r2SCAN run on (1 1 0)-oriented NiAlGe surface in F-43m, 5.9 Å film finished: WF = 4.68 eV
LDA run on Hf3TiBi4 in Pmmn, sheet, 2 layers finished: WF = 4.59 eV
SOGGA run on (1 1 1)-oriented Ta2Co6B surface in Fm-3m, 16.9 Å film finished: WF = 5.16 eV
vdW-DF3-opt2 run on HfPd2Cu, (100)-oriented slab, about 8 Å thick ({110} on the underlying tetragonal axes), with Li for the outermost Cu finished: WF = 4.16 eV
optB86b-vdW run on (11-20)-oriented ZrInSeS surface in R3m, 5.4 Å film finished: WF = 4.26 eV
PBEsol run on (10-10)-oriented MgZrAl surface in P-62m, 13.6 Å film finished: WF = 3.88 eV
r2SCAN+SOC run on (10-10)-oriented Ti6SnSb2 surface in P-62m, 6.2 Å film finished: WF = 4.06 eV
PBEsol run on nickel disulfide, point defect Ir_Ni in a sheet, 1 in 8 finished: WF = 5.32 eV
HSE06 run on (1 0 0)-oriented Ta4Nb5 surface in I4/mmm, 14.7 Å film finished: WF = 3.53 eV
r2SCAN run on Ti4IrAu in P4/mmm, (110) surface, 8.6 Å film finished: WF = 4.06 eV
optPBE-vdW run on (1 0 1)-oriented Zr4CoPd surface in P4/mcc, 8.3 Å film finished: WF = 3.71 eV
r2SCAN run on (1 0 0)-oriented HfTa2Al2 surface in P4/mbm, 10.7 Å film finished: WF = 4.12 eV